DFT results

formula  symmetry  theory  V/N [A^3/atom]
TaCo2Al5  I4/mmm  DFT (PBEsol)  13.5